compound, space group, case, method, computed Eg [eV]
RuCuAl, Cmcm, -, r2SCAN+rVV10, 0.00
ThSe2Cl2, C2/m, -, DD-r2SCANH, 2.65
Mg4Bi2AsPO12, Amm2, -, DFT (PBEsol), 3.54
ZrPtNi4, "F-43m, cubic", at 7.5 GPa, DFT (PBEsol), 0.00
Cs2ZnF5, "P4/mmm, tetragonal", +2% biaxial strain in the (001) plane, HSE06 hybrid DFT, 0.00
AsSb3STe5, "R3m, rhombohedral", -, HSE06 hybrid DFT, 0.62
CdNiC2O6, "R-3, rhombohedral", "+2% biaxial strain in the (0001) plane, other dimensions held", HSE06 hybrid DFT, 4.92
half-Heusler LuNiBi, "F-43m, cubic", -, rSCAN, 0.20
SrMgCd2Zn2, P-3m1, -, r2SCAN meta-GGA, 0.00
BeZnSi2SbP3, "P1, triclinic", -, LC-ωPBE, 5.70
In3Al2As5, "I-4m2, tetragonal", on the lattice of In3Al2P5, mBEEF, 1.34
La4Ga2Al4SnGe, "Imm2, orthorhombic", -, DFT (PBEsol), 0.00
CaNiSn, P4/nmm, -, HISS, 0.00
InGaBAlP4, "Pm, monoclinic", -1.2% uniaxial strain along [001], RS-DDH, 1.16
B19 WIr, -, -1.5% biaxial strain in the (010) plane, HSE06 hybrid DFT, 0.00
Mg2Sn2SSe3, "Pmm2, orthorhombic", -, HSE06 hybrid DFT, 1.06